Computed values

At the r2SCAN level, a Fe(Ge) center in A15 Cr3Ge (site fraction 1/8) shows an electronic DOS in a window of about ±0.4 eV centered on the Fermi energy of 0.728 states/eV per atom, a spin polarization P close to the Fermi level of -1.45 %, a M_tot per cell of 3.323 Bohr magnetons and a maximum local spin moment of 2.580 Bohr magnetons. According to PBEsol, PbSn3Cu2 (Pn-3m, No. 224) (remark: doubtful) has an electronic DOS in a window of about ±0.4 eV centered on the Fermi energy of 0.527 states/eV per atom and a mixing energy relative to CuSn2 and CuPb2 in the Fm-3m structure of 11.93 meV/atom. According to PBEsol, W substituting for Mo (site 1 of 2) in Mo2Ir3Co3 (P-6m2) (1 in 6) has an electronic DOS in a window of about ±0.4 eV centered on the Fermi energy of 0.792 states/eV per atom, a spin polarization P close to the Fermi level of 3.76 %, a M_tot per cell of 4.527 Bohr magnetons and a maximum local spin moment of 0.582 Bohr magnetons. At the PBEsol level, Co substituting for Sn in NiAs-type PtSn (P63/mmc) (1 in 16) shows an electronic DOS in a window of about ±0.4 eV centered on the Fermi energy of 0.463 states/eV per atom, a spin polarization P close to the Fermi level of -20.83 %, a M_tot per cell of 2.141 Bohr magnetons and a maximum local spin moment of 2.023 Bohr magnetons. According to HISS, a Sb(Mo) center (site 1 of 3) in SnMo3S7Te (P3m1, No. 156) (16.7% Sb doping) has an electronic DOS in a window of about ±0.4 eV centered on the Fermi energy of 0.081 states/eV per atom. According to optB88-vdW, CoAl3 (Cmcm) has an electronic DOS in a window of about ±0.4 eV centered on the Fermi energy of 0.314 states/eV per atom. According to HSE06, rock-salt HfN (Fm-3m) has an electronic DOS in a window of about ±0.4 eV centered on the Fermi energy of 0.256 states/eV per atom. At the r2SCAN level, a Rb(Ba) center (10-fold site) in GaPdRhBa2 (P4/nmm, No. 129) (25% Rb doping) shows an electronic DOS in a window of about ±0.4 eV centered on the Fermi energy of 0.431 states/eV per atom. According to r2SCAN, an Al(Nb) center in Cu3Au-type Ir3Nb (site fraction 1/8) has an electronic DOS in a window of about ±0.4 eV centered on the Fermi energy of 0.442 states/eV per atom. At the PBEsol+SOC level, Zn2Au2Sr (I4/mmm, No. 139) shows an electronic DOS in a window of about ±0.4 eV centered on the Fermi energy of 0.410 states/eV per atom. According to r2SCAN, a Zr(Ta) center in Mo2NbTa (P4/mmm, No. 123) (site fraction 1/8) has an electronic DOS in a window of about ±0.4 eV centered on the Fermi energy of 0.730 states/eV per atom. According to GAM, a Mo(Ta) center in ZnFe4Ta (F-43m, No. 216) (site fraction 1/4) (remark: doubtful) has an electronic DOS in a window of about ±0.4 eV centered on the Fermi energy of 0.851 states/eV per atom, a spin polarization P close to the Fermi level of -28.85 %, a M_tot per cell of 31.7 Bohr magnetons and a maximum local spin moment of 2.335 Bohr magnetons. At the r2SCAN level, a V(Ru) (q = 0) center (12-fold site) in Ru6YP4 (P-6m2, No. 187) (cell size N_atoms = 33) (remark: doubtful: the average over energy may be far from the value at the Fermi level itself, and can even change the other way) shows an electronic DOS in a window of about ±0.4 eV centered on the Fermi energy of 0.469 states/eV per atom. According to r2SCAN, Ti4GeC2Bi (P-6m2, No. 187) has an electronic DOS in a window of about ±0.4 eV centered on the Fermi energy of 0.587 states/eV per atom. According to HSE06, a Sr(La) center in LaBaO (P4/nmm, No. 129) (site fraction 1/8) has an electronic DOS in a window of about ±0.4 eV centered on the Fermi energy of 0.794 states/eV per atom. At the LDA level, Al3Co4SiGe4 (I-42m, No. 121) shows an electronic DOS in a window of about ±0.4 eV centered on the Fermi energy of 0.616 states/eV per atom. According to rVV10, a V(Se) (q = 0) center (site 2 of 9) in TaHf4SSe9 (P1, No. 1) (cell size N_atoms = 30) has an electronic DOS in a window of about ±0.4 eV centered on the Fermi energy of 0.344 states/eV per atom. According to BEEF-vdW, a P(N) center in AgRhBa2N (P4/mmm, No. 123) (site fraction 1/6) has an electronic DOS in a window of about ±0.4 eV centered on the Fermi energy of 0.446 states/eV per atom. At the HSE06 level, an Au(Cu) center in CuNb4Si (P4/mcc, No. 124) (site fraction 1/4) shows an electronic DOS in a window of about ±0.4 eV centered on the Fermi energy of 0.672 states/eV per atom. At the PBEsol level, Ti4GeC2S (Amm2) shows an electronic DOS in a window of about ±0.4 eV centered on the Fermi energy of 0.355 states/eV per atom. At the AM05 level, Si substituting for Bi in PtAgBi2 (P-3m1) (1 in 18) shows an electronic DOS in a window of about ±0.4 eV centered on the Fermi energy of 0.373 states/eV per atom. According to HSE06, a Zr(Hf) center in CrHf2B6 (P-31m, No. 162) (site fraction 1/6) has an electronic DOS in a window of about ±0.4 eV centered on the Fermi energy of 0.144 states/eV per atom, a spin polarization P close to the Fermi level of 41.70 %, a M_tot per cell of 7.489 Bohr magnetons and a maximum local spin moment of 2.781 Bohr magnetons. At the r2SCAN+SOC level, an Al(Si) center in CeSi2 (I4_1/amd, No. 141) (site fraction 1/20) shows an electronic DOS in a window of about ±0.4 eV centered on the Fermi energy of 1.954 states/eV per atom. At the r2SCAN+SOC level, a Lu(Y) center in Al11RuY (C2/m, No. 12) (site fraction 1/4) shows an electronic DOS in a window of about ±0.4 eV centered on the Fermi energy of 0.389 states/eV per atom.